FeCaOSe (space group No. 4) by PBEsol+DMFT → largest lasting moment of a d shell in the paramagnet 3.777 μB, largest instantaneous moment of a d shell 3.809 μB
HfV4W (space group F-43m) by PBEsol+DMFT → largest lasting moment of a d shell in the paramagnet 0.244 μB, largest instantaneous moment of a d shell 1.875 μB, mass enhancement of the quasiparticles 1.184
Ni3Co (space group No. 123) by PBEsol+DMFT → largest lasting moment of a d shell in the paramagnet 1.127 μB, largest instantaneous moment of a d shell 1.703 μB, mass enhancement of the quasiparticles 2.470
VAg3Te4 (space group No. 215) by PBEsol+DMFT → largest lasting moment of a d shell in the paramagnet 0.163 μB, largest instantaneous moment of a d shell 1.826 μB